| Crystal | Symmetry | Case | Functional | Remark | Result |
|---|---|---|---|---|---|
| B1 C1 Na1 | P6_3/mmc | -3% biaxial strain in the (0001) plane | r2SCAN | - | lowest optical-branch frequency at the BZ center (negative for an imaginary mode) 164.4 1/cm |
| Ba1 O3 Os1 | Pm-3m | at 12 GPa | PBEsol | - | volume 12.1 A^3/atom |
| Cu2 S3 Si1 | Cmc2_1 | +2% uniaxial strain along [100] | PBEsol | - | elastic strain energy 2.312 meV/atom; uniaxial normal stress (compression negative) 2.186 GPa |
| Ge1 Mg2 Si3 Sr2 Zn2 | C2 | - | r2SCAN | without LO-TO splitting | top zone-centre optical mode 383 1/cm |
| Co1 Ge4 Pd1 | R-3m | -2% biaxial strain in the (0001) plane | r2SCAN | - | lattice strain Δd/d0 of the (0001) planes 3.885 % |
| Ag4 O1 Se1 | P4mm | - | LDA | doubtful: it relaxed to a cell whose proportions differ from the given one's by over 8% | heat of formation 0.03 eV/atom |
| Al1 In2 N4 Y1 | Pm | - | HSE06 | - | average distance from the Al site to its 4 nearest neighbors 1.947 Å |
| Se6 Sn2 Zr1 | R-3 | - | HSE06+D3(BJ) | - | calculated smallest valence-to-conduction band gap at the same k-point 1.016 eV |
| As1 O6 Sb1 Sc2 | R3m | - | DSH | - | calculated band gap 6.17 eV |
| B1 Br1 Cl1 I1 | P2_1/m | - | HSE06+D3 | without LO-TO splitting | top zone-centre optical mode 904 1/cm |
| Cd2 S2 Te1 Zn1 | P3m1 | - | PBEsol | - | volume 25.7 A^3/atom |
| Ga3NP2 | C222 | - | B3PW91 | - | calculated smallest valence-to-conduction band gap at the same k-point 1.329 eV |